- VNiIrGa [#119], 193Ir Mössbauer effect: r²SCAN Ir isomer shift relative to Ir metal 0.72 mm/s
- Ca8Ir2Pd [#8]: r²SCAN E_f -0.3 eV per atom
- Sr5Ga5Bi [P-6m2]: r²SCAN E_f -0.6 eV per atom
- MgGe4V8O16F8 [#1]: r2SCAN+U nearest-neighbour Ge–O distance 1.70 Å, nearest-neighbour Mg–O distance 1.90 Å, nearest-neighbour V–F distance 1.91 Å, nearest-neighbour V–O distance 1.91 Å, nearest-neighbour Mg–F distance 1.95 Å
- HfZrPd [#129]: r²SCAN Hf 5d partial density of states at the Fermi level per eV per Hf atom 0.59, Zr 4d partial density of states at the Fermi level per eV per Zr atom 0.68, Pd 4d partial density of states at the Fermi level per eV per Pd atom 0.23
- Pd7In [I4/mmm]: r²SCAN unscreened free-carrier plasma energy ħω_p 4.97 eV, smallest eigenvalue of the unscreened plasma frequency tensor 3.99 eV, −ε1/ε2 at 633 nm 0.67, solar energy absorption of an opaque layer 30 %, visible light transmittance of a 10 nm film 24 %, average interband dielectric loss factor ε″ over the 800–2500 nm band 45
- Cu2AlF6 [#58]: r²SCAN electron density-of-states effective mass 24 m_e, effective density of states in the conduction band at room temperature 3e+21 cm⁻³, ΔE to next CB (same spin) 0.00 eV, absolute energy difference between the majority- and minority-spin conduction band edges 2.07 eV, hole effective mass mh* 29 m_e, density of states effective mass of holes 19 m_e
- La4MgZn [#123]: r²SCAN density of states at the Fermi energy 0.66 per eV per atom